{"compound": "LaAlGe", "space_group": "P6/mmm, no. 191", "method": "MS2", "formation energy [eV per atom]": -0.67}
{"compound": "Nb₂FePtSn₂", "space_group": "I-42d, no. 122", "method": "PBEsol", "formation energy [eV per atom]": -0.42}